Calculated properties

r²SCAN run on Y4OSe3 (I4/mmm) finished: volumetric mass density = 5.77 g/cm3, energy relative to the most stable decomposition products = 254 meV/atom, cohesive energy = 5.44 eV atom⁻¹, D(EF) = 0.40 per eV per atom
r²SCAN run on Sc5Si4 (P4_12_12) finished: volumetric mass density = 3.28 g/cm3, energy relative to the most stable decomposition products = 17 meV/atom, cohesive energy = 5.14 eV atom⁻¹, D(EF) = 0.64 per eV per atom